DFT results

crystal  system  method  mean distance to the nearest neighbour [Å]  height between the outermost atoms [Å]  distance from a replaced site to the nearest atom of the rest of the film [Å]
In2Te  (110) film, ~12 Å thick, outermost In replaced by Au  GGA-PBEsol  2.858  10.68  2.653